Simulation summary

At the hybrid DFT (HSE06) level, the (010) surface of Sb2F7 (space group P21/m) (ending in F over Sb, from the bulk band edges) shows an E_vac − E_CBM of 3.3 eV. According to hybrid DFT (HSE06), the B4LaO12Sc3(11-1) surface (space group C2/c) (top layer O, then 2 O, from the bulk band edges) has an E_vac − E_CBM of 1.2 eV. According to hybrid DFT (HSE06), the MgNb2O4(011) surface (space group Pbcm) (top layer 2 O, then MgNb, from the bulk band edges) has an E_vac − E_CBM of 2.7 eV. According to DFT (r2SCAN), the H5K3O14P4(100) surface (space group C2/c) (top layer a half layer of H, then O, from the bulk band edges) has an E_vac − E_CBM of 1.6 eV. At the hybrid DFT (HSE06) level, the In4O12Sn3(10-4) surface (space group P1) (top layer O, then 4 O, from the bulk band edges) shows an E_vac − E_CBM of 5.1 eV. At the r²SCAN+U level, the MnNiO8Se2(0001) surface (space group P-3m1) (top layer O, then a half layer of Mn and Se, from the bulk band edges) shows an E_vac − E_CBM of 4.0 eV. At the hybrid DFT (HSE06) level, the (100) surface of FeSi64 (space group P-43m) (ending in 8 Si over FeSi8, from the bulk band edges) shows an E_vac − E_CBM of 4.2 eV. According to hybrid DFT (HSE06), the (110) surface of CuCd2GaSe4 (space group I-42m) (ending in Cd2Se2 over CuGaSe2, from the bulk band edges) has an E_vac − E_CBM of 4.5 eV. According to DFT (r2SCAN), the β-AlNaO2(110) surface (top layer NaO, then Na, from the bulk band edges) has an E_vac − E_CBM of 1.2 eV. At the DFT (r2SCAN) level, the CsF3Sr(210) surface (space group Pm-3m) (top layer a half layer of CsF, then SrF2, from the bulk band edges) shows an E_vac − E_CBM of -0.3 eV. At the DFT (r2SCAN) level, the Ag2AsO6V(001) surface (space group P-1) (top layer a half layer of O, then Ag, from the bulk band edges) shows an E_vac − E_CBM of 5.1 eV. According to r²SCAN+rVV10, the AsH4NO2(10-1) surface (space group P21/c) (top layer HAs, then HO2, from the bulk band edges) has an E_vac − E_CBM of 1.2 eV. At the DFT (r2SCAN) level, the CaMnSn(100) surface (space group P4/nmm) (top layer CaMnSn, then CaMnSn, from the bulk band edges) shows an E_vac − E_CBM of 3.3 eV. According to r²SCAN+rVV10, the F3InZn(041) surface (space group Cmcm) (top layer In, then F, F and Zn, from the bulk band edges) has an E_vac − E_CBM of 4.3 eV. At the r²SCAN+U level, the AgF6MgNi(001) surface (space group C2/c) (top layer 3 F, then MgNi, from the bulk band edges) shows an E_vac − E_CBM of 9.0 eV. At the DFT (r2SCAN) level, the AgScSe2(10-11) surface (space group P-3m1) (top layer a half layer of Ag, then Se, from the bulk band edges) shows an E_vac − E_CBM of 4.5 eV. According to hybrid DFT (HSE06), the BaClO2Sb(130) surface (space group Cmcm) (top layer Cl, then SbO2, from the bulk band edges) has an E_vac − E_CBM of 1.6 eV. According to DFT (r2SCAN), the (001) surface of Y5Ir2O12 (space group C2/m) (ending in half a plane of Ir over 2 O, from the bulk band edges) has an E_vac − E_CBM of 5.6 eV. At the r²SCAN+rVV10 level, the (001) surface of BaS3 (space group P-421m) (ending in 2 S over S, from the bulk band edges) shows an E_vac − E_CBM of 4.3 eV. According to hybrid DFT (HSE06), the Ag2O7W2(100) surface (space group P-1) (top layer O, then O and O, from the bulk band edges) has an E_vac − E_CBM of 4.5 eV. At the hybrid DFT (HSE06) level, the O6Sc3Y(111) surface (space group Ia-3) (top layer 3 O, then 6 O, from the bulk band edges) shows an E_vac − E_CBM of 1.7 eV. According to hybrid DFT (HSE06), the I4InNa(10-3) surface (space group P21/c) (top layer Na0.5I (out of I4InNa), then Na0.5InI3 (out of I4InNa) and I4InNa, from the bulk band edges) has an E_vac − E_CBM of 3.2 eV. According to hybrid DFT (HSE06), the (110) surface of kosmochlor (CrNaO6Si2) (top layer O, then CrO, from the bulk band edges) has an E_vac − E_CBM of 2.7 eV. At the DFT (r2SCAN) level, the As4Ga2MgSi(110) surface (space group I-42m) (top layer MgSiAs2, then As, from the bulk band edges) shows an E_vac − E_CBM of 4.0 eV. According to r²SCAN+U, the melilite-type CoGe2O7Sr2(100) surface (top layer a half layer of CoO, then O, from the bulk band edges) has an E_vac − E_CBM of 2.5 eV. At the DFT (r2SCAN) level, the NiP4Si3(110) surface (space group I-42m) (top layer Si2P2, then NiSiP2, from the bulk band edges) shows an E_vac − E_CBM of 4.4 eV. At the DFT (r2SCAN) level, the B4O7Sr(110) surface (space group Pmn21) (top layer SrO, then O, from the bulk band edges) shows an E_vac − E_CBM of -1.4 eV. According to r²SCAN+rVV10, the alpha-GaGeTe(0001) surface (top layer Te, then Ga, from the bulk band edges) has an E_vac − E_CBM of 4.0 eV. At the hybrid DFT (HSE06) level, the AgBiP2S6(01-1) surface (space group P-1) (top layer S, then S and 2 S, from the bulk band edges) shows an E_vac − E_CBM of 4.5 eV. According to r²SCAN+rVV10, the (151) surface of Ba4In2O7 (space group Cmcm) (ending in half a plane of Ba over InO2, from the bulk band edges) has an E_vac − E_CBM of 1.1 eV. At the r²SCAN+rVV10 level, the BaBi2S4(001) surface (space group Cmcm) (top layer BaS, then S, from the bulk band edges) shows an E_vac − E_CBM of 3.4 eV. At the hybrid DFT (HSE06) level, the AgInS4Zn2(110) surface (space group I-42m) (top layer Zn2S2, then AgInS2, from the bulk band edges) shows an E_vac − E_CBM of 4.5 eV.